DFT results

1. monoclinic CoFeSb4 (P2/m, #10), (110) face, 8.4 Å thin film: HSEsol calculated E_gap 0.0 eV
2. NaGaAs (C2/m): LAK calculated E_gap 0.6 eV
3. monoclinic ordered Mg0.2Cd0.8Se0.4Te0.6 (Cm, #8), (010) face, 6.7 Å thin film: HISS calculated E_gap 2.8 eV
4. BeCd3SeTe3 (Cm): BLYP calculated E_gap 0.8 eV